Computed values

gas-phase reaction (CH3)3CNH2 → CH3C(CH2)CH3 + NH3 by RPBE//PBE0-D3(BJ) (remark: not checked against measurements) -> reaction enthalpy at 298 K 22.8 kJ/mol
a-HfO2 (6.7 OH/nm²), reaction O-H* + Ru(PhEt)(Et-chd) → O-Ru(Et-chd)(PhEt·H)* (Ru(PhEt)(Et-chd) = (1-ethyl-1,4-cyclohexadiene)(ethylbenzene)ruthenium), at a gas pressure of 10 Pa, in a 1.19 nm² simulation cell by transition-state theory on optB88-vdW//r2SCAN+rVV10 (remark: r2SCAN+rVV10 missed its lab check on sticking probabilities; a lower path may exist; crowded by its periodic images; one patch of a glass that a learned potential made; the product can fall back, so it assumes a further step that takes 1 s; with estimated vibrations) -> log10 of the net rate per site in s⁻¹, ignoring competing reactions (150 °C) -12.5, log10 of the net rate per site in s⁻¹, ignoring competing reactions (250 °C) -11.4, log10 of the net rate per site in s⁻¹, ignoring competing reactions (350 °C) -12.2, log10 of the net rate per site in s⁻¹, ignoring competing reactions (450 °C) -12.8
InGaZnO4 (indium gallium zinc oxide) [#10], antisite Zn on the Ga sublattice (ZnGa), Ga and Zn ordered in rows, charge 0, spin 1/2, about Cs symmetry, nucleus: Ga with 5 O at 1.88 to 2.00 Å, 1.94 Å from the atom with the most spin by r2SCAN on HSE06 geometries -> quadrupole coupling eQVzz/h of ⁶⁹Ga 18.3 MHz, net spin on the atom (in its Voronoi cell) -0.009 electrons
model 2 of the a-SiO2/a-InGaZnO4 interface with a nearby O vacancy and added N, at a depth of 1.2 Å in amorphous InGaZnO4 from interface 1 by DFT (r2SCAN) (remark: one site in one model; the defect moves or rebonds away from this site; a nearby site is lower; a lower structure may be missing; not checked against measurements) -> passivation reaction energy (negative if exothermic) exchanging atoms with N2 molecules (Fermi level at mid-gap of amorphous InGaZnO4) 1.77 eV, passivation reaction energy (negative if exothermic) from NH3, releasing 3/2 H2 (Fermi level at mid-gap of amorphous InGaZnO4) 2.76 eV
the gas-phase dissociation Se(SiMe3)F → SeF + SiMe3 by B2GP-PLYP-D3(BJ)//ωB97X-D3(BJ) (remark: not checked against measurements) -> bond dissociation energy at 0 K 3.33 eV
SiO2 on (110) silicon, O atom (bonded to 2 Si at 1.61 to 1.62 Å with an angle of 153°; 2.5 Å from the defect's centre; 4.9 Å into the amorphous SiO2 from the interface) at an O vacancy (charge 0; 5.5 Å into the amorphous SiO2 from the interface) in a stack by HSE06 ΔSCF (remark: atoms' shifts narrowly missed their lab check; one small model of the interface) -> core-level O 1s binding-energy shift (relative to the mean line inside the amorphous SiO2 without the defect) -0.10 eV
reaction H3PO4 + SiBr(SiH3)3 → HBr + Si(SiH3)3(OP(O)(OH)2) in water, un-ionized molecules at 1 M in pure water, without explicit solvation by r2SCAN-D4/SMD//B3LYP-D4 (remark: checked against only a few measurements) -> Gibbs energy of reaction at 25 °C 28.9 kJ/mol
clean RuAl(110) surface, S atom (in C4H9S; bonded to C, and to 2 Ru of the surface) of reacted BuSH (split into C4H9S (on Ru) and H (on Ru)), at a coverage of 1.00/nm² by r2SCAN ΔSCF on r2SCAN+rVV10 geometries (remark: not checked against measurements; other products may be lower) -> core-level S 2p3/2 binding-energy shift (relative to S bonded to H and C in gaseous BuSH, after adding the adsorbate-free surface's work function) -2.03 eV, initial-state part of the S 2p3/2 shift (relative to S bonded to H and C in gaseous BuSH, after adding the adsorbate-free surface's work function) 1.62 eV, final-state (screening) part of the S 2p3/2 shift (relative to S bonded to H and C in gaseous BuSH, after adding the adsorbate-free surface's work function) -3.65 eV